DFT results

Within MACE-MPA-0 (machine-learned potential), Fe3Ir8 [C2/m] is found to have a formation enthalpy of 0.0 eV/atom.

Within PBEsol, a (100)-oriented surface of Au2Cu8Ge [No. 12] (12.6 Å thick) is found to have an electron work function of 5.0 eV.

Within PBEsol, Ca3STe2 [No. 164] is found to have a calculated largest eigenvalue gap in the neighborhood of the Fermi level of 1.202 eV and a calculated electronic gap between occupied and empty levels of 1.202 eV.

Within PET-OMat-S (machine-learned potential), LiMnIrO6 [P312] (remark: without LO-TO splitting) is found to have a highest optical phonon frequency at Γ of 659 1/cm.

CsHgBiF6 [No. 149] was studied in HSE12+SOC, where its calculated min. direct gap equals 5.212 eV.

A (110)-oriented surface of Sc3CP [No. 63] (10.0 Å thick) was studied in optPBE-vdW, where its electron work function equals 3.6 eV.

Within BEEF-vdW, Ti10Mn8FeRu [I4/mmm] (remark: doubtful: it includes the strain energy of another functional's geometry) is found to have a mixing enthalpy with respect to P4/mmm Ti5Mn4Fe and P4/mmm Ti5Mn4Ru of 2.869 meV/atom.

Pd5In2Ge [No. 55] was studied in rev-vdW-DF2, where its calculated bandgap equals 0.0 eV.

The (010) surface of SnGe4C [Cm] (7.6 Å film) was studied in PBEsol, where its ionization potential equals 4.5 eV.

A neutral Rh-on-Sb antisite in Ba6RhSb2 [P31m] (27-atom cell) was studied in HSE06, where its average DOS within approximately ±0.4 eV of the Fermi level equals 0.632 states/eV per atom.

Within r2SCAN+SOC, a (101)-oriented surface of IrAuSn4 [No. 123] (7.5 Å thick) (remark: doubtful: it includes the strain energy of another functional's geometry) is found to have a specific surface energy of 0.5 J/m².

A (11-20)-oriented surface of InAlPSb [No. 160] (4.2 Å thick) was studied in LDA, where its EA equals 3.9 eV.

The (010) surface of ZrPdGe [P21/m] (3.9 Å film) was studied in r2SCAN, where its EA equals 4.3 eV.

Within r2SCAN+D3(BJ), a neutral Al vacancy (5-fold site) in La2Zn4Al3Si [P-4m2] (40-atom cell, from the pure elements) (remark: doubtful) is found to have a formation enthalpy of 1.5 eV.

A (110)-oriented surface of B4CO4 [No. 82] (16.1 Å thick) was studied in r2SCAN, where its specific surface energy equals 1.2 J/m².

Within r2SCAN+D3(BJ), a 2D form of Hf2PtS3Se3 [No. 8] (1 layer thick) is found to have an ionization potential of 6.0 eV.